Computed values

Formula	Symmetry	System	Method	Remark	Result
Y-123 (YBa2Cu3O7)	-	-	r2SCAN meta-GGA	-	D(E) averaged from about 0.4 eV below to about 0.4 eV above EF 0.246 states/eV per atom
tetragonal Ba2TiSnO6	P4/mmm	+3% biaxial strain in the (110) plane	DFT (PBEsol)	doubtful	strain energy 21.49 meV per atom
tetragonal Mn3Ru3In2C2	P4mm	-	DFT-LDA	-	D(E) averaged from about 0.2 eV below to about 0.2 eV above EF 0.780 states/eV per atom; degree of spin polarisation around EF -11.40 %; largest atomic spin magnetic moment 2.182 Bohr magnetons
1T-SnSe2	P-3m1	+3% uniaxial strain along [1-100], other dimensions held	revPBE+D3(BJ)	-	strain energy 7.428 meV per atom; uniaxial tensile stress (negative in compression) 3.106 GPa